First-principles data

Q: What does RPBE + harmonic transition-state theory on rescaled rev-vdW-DF2 geometries and vibrations give for migration of the H atom deeper into Pd at its (111) surface (the most weakly bound atom of an adsorbed layer of 10.1 H atoms/nm² (6 per cell), with the others left on the surface, from its most stable site up to 2.15 Å deep to that 2.15 to 4.3 Å deep, no tunneling) (remark: not checked against measurements)?
A: The decadic logarithm of the 200 °C rate coefficient in s⁻¹ is 10.0, the decadic logarithm of the 300 °C rate coefficient in s⁻¹ is 10.5 and the decadic logarithm of the 400 °C rate coefficient in s⁻¹ is 10.8.